| crystal | space group | system | theory | γ_surf [J/m^2] |
|---|---|---|---|---|
| Rb₂SbCl₆(111) surface | Fm3̄m, #225 | 11.7 Å film | DFT-PBEsol | 0.06 |